Simulation summary

Within r²SCAN+U, the (1 1 0) surface of MgAlCrO4 spinel (#74) is found to have a surface energy of 1.65 J/m2.
Within r2SCAN meta-GGA, Ti3P-type Nb3Si (P42/n) is found to have a net moment of 0.00 μB/atom.
Te2SeO7 (Pmn21) was studied in DD-r²SCANH with spin-orbit coupling, where its excess of the least direct gap over the band gap by DD-r2SCANH equals 0.14 eV.
The (1 1 0) surface of full-Heusler Co2MnSb was studied in r2SCAN meta-GGA, where its work function equals 4.36 eV.